First-principles data

Calculations on an O atom (in O3; bonded to O, and to Si of the surface) of reacted O3 (turned into CH3O3 (with CH3 from the slab, on Si)) on α-cristobalite SiO₂(101) surface with 4.9 Si-CH₃ groups per nm² (areal coverage of 0.61 per square nanometer) with r2SCAN on r2SCAN+rVV10 geometries (remark: other products may be lower) yield an O Bader charge (ground state) of -0.82 e.